Simulation summary

Calculations on a freestanding sheet of ordered In2S1.5Se1.5 [Pm] (1L) with r2SCAN+D3(BJ) yield an electron effective mass m* of 1.01 m_e.
Calculations on La3Si2CO9F3 [Amm2] with DFT (PBEsol) yield an electron effective mass m* of 0.73 m_e.
With mTASK, we obtain for Rb2In2As2O [C2/m] an electron effective mass m* of 0.36 m_e.
Calculations on Hg4Sr3ZnO8 [R-3m] with r2SCAN+D3(BJ) yield an electron effective mass m* of 0.58 m_e.
Calculations on Rb3Cd2Cl7 [I4/mmm] with DFT (r2SCAN) yield an electron effective mass m* of 0.45 m_e.
With DFT (PBEsol), we obtain for Y3LuSc4In2N10 [C2] (remark: doubtful) an electron effective mass m* of 0.32 m_e.
Calculations on Sr2ZnPBi [P21/m] with DFT (PBEsol) (remark: doubtful: the gap is so narrow that the bands may be inverted) yield an electron effective mass m* of 0.52 m_e.
Calculations on a freestanding sheet of ordered MoSe0.5Te1.5 [P2/m] (4-layer slab) with rVV10 yield an electron effective mass m* of 0.62 m_e.
Calculations on WMo2SSe5 [Cm] with DFT (LDA) (remark: doubtful) yield an electron effective mass m* of 0.57 m_e.
With GAM, we obtain for SnGe4Si [Cm] an electron effective mass m* of 0.02 m_e.
Calculations on Rb2PdSSe [Imm2] with DFT (PBEsol) yield an electron effective mass m* of 0.66 m_e.
With DFT (r2SCAN), we obtain for MgCd3Ti4N8 [P1] an electron effective mass m* of 1.48 m_e.
With DFT (r2SCAN), we obtain for InSbO3 [R-3] (remark: doubtful) an electron effective mass m* of 1.33 m_e.
With DFT (r2SCAN), we obtain for CsCaSbBr6 [P312] an electron effective mass m* of 1.26 m_e.
With PBEsol+D3(BJ), we obtain for RbGeSbBr6 [P312] an electron effective mass m* of 0.63 m_e.
With DFT (LDA), we obtain for MgCdTeS [Cm] an electron effective mass m* of 0.14 m_e.
Calculations on barium aluminum sulfide [I422] with hybrid DFT (HSE06) (remark: doubtful) yield an electron effective mass m* of 0.58 m_e.
Calculations on a freestanding sheet of Bi3InSb2Te9 [Cm] (2-layer slab) with DFT (LDA) (remark: doubtful) yield an electron effective mass m* of 0.49 m_e.
Calculations on CuAl2AsSe2 [F222] with BEEF-vdW yield an electron effective mass m* of 0.13 m_e.
With DFT (r2SCAN), we obtain for InMnGaF6 [P312] an electron effective mass m* of 0.51 m_e.
With GAM, we obtain for a sheet of HfZr3Se8 [R-3m] (1 layer) an electron effective mass m* of 0.36 m_e.
With DFT (r2SCAN), we obtain for SrCaAl2O5 [Cm] an electron effective mass m* of 0.49 m_e.
With rVV10, we obtain for Cd2ZnSeTe2 [I-4m2] an electron effective mass m* of 0.04 m_e.
Calculations on RhTeBr [R3m] with HLE17 yield an electron effective mass m* of 0.78 m_e.